First-principles data

With HSE06 + spin-orbit coupling, we obtain for In0.125Ga0.875P/Al0.8125Ga0.1875As0.125P0.875, (001) orientation, at the in-plane lattice constant of AlP a conduction-band edge of Al0.8125Ga0.1875As0.125P0.875 above that of In0.125Ga0.875P of -0.440 eV, a valence-band edge of In0.125Ga0.875P above that of Al0.8125Ga0.1875As0.125P0.875 of 0.416 eV, a computed band gap E_g of In0.125Ga0.875P of 2.16 eV and a computed band gap E_g of Al0.8125Ga0.1875As0.125P0.875 of 2.14 eV.

Calculations on a Hf(10-11)/As2Se3(010) junction, fit 2 with r2SCAN+rVV10 yield a shortest interatomic distance across the interface of 2.55 Å and an interface dipole of -0.497 eV.

Calculations on YAlO3(100) with a CoSi(110) overlayer, fit 2 with r2SCAN+rVV10 with HSE06 band edges (remark: this method failed a lab check: a barrier's change between two metals on one substrate) yield a Schottky barrier to the conduction band of 3.15 eV and a Schottky barrier to the valence band of 4.21 eV.

Calculations on LaScO3/SrHfO3 on KTaO3(001) with a dielectric-dependent hybrid + spin-orbit coupling (remark: this method failed a lab check: barrier for electrons) yield a conduction-band edge of SrHfO3 above that of LaScO3 of -0.376 eV.

Calculations on Fe2Co3 (space group I4/mmm, No. 139) with r2SCAN yield a maximum local magnetic moment of 3.03 Bohr magnetons, a spontaneous magnetization of 2.34 T, an absolute value of the spin polarization at E_F of 38 % and an E(lowest non-FM order) − E(FM) of 137 meV per magnetic atom.

With r2SCAN+rVV10 with HSE06 band edges, we obtain for GdNbO4(110) with a NiAl(110) overlayer, fit 3 (remark: this method failed a lab check: a barrier's change between two metals on one substrate; 4f levels left out) a Schottky barrier to the conduction band of 1.62 eV and a Schottky barrier to the valence band of 3.57 eV.

Calculations on ZnSc2O4 (space group Pnma, No. 62) with r2SCAN yield an E_f of -3.13 eV/atom.

Calculations on C2/m TaAs2(20-1) on Pm-3m LaPb3(100) with r2SCAN+rVV10 yield an ideal work of separation of 2.00 J m⁻², a shortest interatomic distance across the interface of 2.93 Å and a ΔΦ (TaAs2 relative to LaPb3) of 1.81 eV.

Calculations on ZnSe0.0625Te0.9375/Hg0.125Zn0.875Se0.1875Te0.8125, (001) orientation, at the in-plane lattice constant of ZnTe with HSE06 + spin-orbit coupling yield a conduction-band edge of Hg0.125Zn0.875Se0.1875Te0.8125 above that of ZnSe0.0625Te0.9375 of -0.411 eV, a valence-band edge of ZnSe0.0625Te0.9375 above that of Hg0.125Zn0.875Se0.1875Te0.8125 of 0.00504 eV, a computed band gap E_g of ZnSe0.0625Te0.9375 of 1.89 eV and a computed band gap E_g of Hg0.125Zn0.875Se0.1875Te0.8125 of 1.49 eV.

Calculations on CaAgTl (space group P-6m2, No. 187) with r2SCAN yield a computed band gap of 0.00 eV.

With r2SCAN+rVV10, we obtain for R-3c NdAlO3(10-11) on P63mc BeO(10-10) an ideal work of separation of 1.23 J m⁻², a shortest interatomic distance across the interface of 1.66 Å and an interface dipole of -2.38 eV.

With r2SCAN+rVV10 with HSE06 band edges, we obtain for a CuNbO3(021)/PbI2(0001) [4H polytype] junction a valence-band edge of CuNbO3 above that of PbI2 of 0.171 eV and a conduction-band edge of CuNbO3 above that of PbI2 of 0.213 eV.

With r2SCAN+rVV10 with HSE06 band edges, we obtain for monolayer PtSe2 stacked on monolayer MoSe2 (remark: this method failed a lab check: barrier for holes) a valence-band edge of MoSe2 above that of PtSe2 of 0.190 eV.

Calculations on I4/m Nb21S8(110) on Fm-3m Th(100) with r2SCAN+rVV10 yield an ideal work of separation of 3.02 J m⁻², a shortest interatomic distance across the interface of 2.63 Å and a ΔΦ (Nb21S8 relative to Th) of 0.0102 eV.

Calculations on Fm-3m Al(100) on Pa-3 PdAs2(100) with r2SCAN+rVV10 yield an ideal work of separation of 1.79 J m⁻², a shortest interatomic distance across the interface of 2.38 Å and a ΔΦ (Al relative to PdAs2) of -0.712 eV.

Calculations on a Ba2In2O5(100)/Mg2NF(001) junction with r2SCAN+rVV10 with HSE06 band edges yield a valence-band edge of Ba2In2O5 above that of Mg2NF of 0.340 eV and a conduction-band edge of Ba2In2O5 above that of Mg2NF of -1.15 eV.

With r2SCAN+rVV10, we obtain for P4/nmm WO3(001) on Fd-3m C(100) a shortest interatomic distance across the interface of 1.26 Å.

With r2SCAN+rVV10 with HSE06 band edges, we obtain for F-43m TiNiSn(100) on Fd-3m Si(100) a valence-band edge of TiNiSn above that of Si of -0.140 eV and a conduction-band edge of TiNiSn above that of Si of -0.660 eV.

Calculations on a Ta2Se(001)/GaSb(110) junction with r2SCAN+rVV10 (remark: this method failed a lab check: work of separation) yield an ideal work of separation of 0.295 J m⁻².

Calculations on a trigonal La2O3(0001)/GeSe(100) junction, fit 2 with r2SCAN+rVV10 yield an ideal work of separation of 0.493 J m⁻², a shortest interatomic distance across the interface of 1.94 Å and an interface dipole of -1.04 eV.

Calculations on P-3m1 TiS2(0001) on P63/mmc MoTe2(0001) with r2SCAN+rVV10 yield an ideal work of separation of 0.384 J m⁻², a shortest interatomic distance across the interface of 3.67 Å and an interface dipole of 1.03 eV.

Calculations on TiO2(110) (P4_2/mnm) with a RuO2(110) overlayer with r2SCAN+rVV10 with HSE06 band edges (remark: this method failed a lab check: a barrier's change between two metals on one substrate) yield a Schottky barrier to the conduction band of 1.67 eV and a Schottky barrier to the valence band of 1.71 eV.

With r2SCAN, we obtain for L10 AgAu an E_f of -0.08 eV/atom. In experiments on Ag0.5Au0.5 (alloy, Fm-3m), the formation enthalpy is -0.95 kcal/mol, or -0.0412 eV/atom (solid solution).

Calculations on a Ru(10-10)/KN3(112) junction with r2SCAN+rVV10 yield a shortest interatomic distance across the interface of 2.14 Å and an interface dipole of 2.64 eV.